- non-crystalline InGaZnO₄, O atom (neighbours Ga at 1.84 Å (which has 4 O), Zn at 1.93 Å (4 O), Zn at 2.05 Å (4 O); 2.95 Å from the defect) at an O vacancy (charge 0; the missing O was bonded to 1 Ga and 3 Zn; nearest metals Zn at 1.7 Å, Zn at 1.8 Å, Ga at 1.8 Å, Zn at 2.6 Å and In at 3.4 Å), convolved with a 1 eV broadening function, energies calibrated on the observed peak of ZnO: LAK with a full core hole on r2SCAN geometries (remark: such values missed their lab check; a learned potential made the glass) O K-edge onset energy (σ = 0.25 Mb) 532.28 eV, absorption-weighted mean photon energy ⟨E⟩ at the O K edge from 528 to 548 eV 538.30 eV, O K-edge XAS peak position (1st of 4 peaks) 534.4 eV, absorption peak position E_peak at the O K edge (peak 2 of 4) 536.3 eV, photon energy at the 3rd of 4 O K-edge absorption maxima 538.3 eV, O K-edge XAS peak position (4th of 4 peaks) 543.9 eV